First-principles data

At the DFT (PBE) level, tetragonal CaO₆SrTiZr (P4₂/m, tetragonal) shows an energy per atom referenced to the I4̄ atomic arrangement of 5.543 meV/atom.